transition-state theory on rev-vdW-DF2 run on a single Ag adatom on bare RuAl(110) (remark: the same calculation in r2SCAN+rVV10 missed its lab check on barriers) finished: k_hop per path along the easiest direction (T = 25 °C) = 8e+07 s⁻¹, k_hop per path along the easiest direction (T = 100 °C) = 5e+08 s⁻¹, k_hop per path along the easiest direction (T = 250 °C) = 4e+09 s⁻¹, k_hop per path along the easiest direction (T = 400 °C) = 1.3e+10 s⁻¹